DFT results

Cu4Hg2Sn2Te7I (space group Cm, #8), distant pair; r2SCAN; unit-cell parameter a: 26.48 Å; lattice constant b: 8.850 Å; lattice parameter c: 8.876 Å; minimum distance between the two iodine atoms: 5.717 Å
Dy2AuAl6Si4 (space group R-3m, #166); PBEsol+SOC (remark: not the ground state); N(E) within ~0.4 eV of EF: 0.888 states/eV per atom; maximum atom-resolved spin moment: 4.457 μB; largest single-atom μ_orb (magnitude): 2.779 μB